Computed values

Calculations on the bond-breaking step that turns adsorbed HfHCl2 into adsorbed HfCl2 plus hydrogen adatom on Hf/N-terminated HfN(100) with rev-vdW-DF2 yield a d(Hf–H) at the transition state for the bond being cleaved of 3.31 Å, a magnitude of the imaginary vibrational wavenumber at the saddle point, slab kept rigid of 335 cm⁻¹, a q_ads(TS), net Bader charge of -0.83 e and a zero-point energy contribution to the forward activation barrier of -0.06 eV.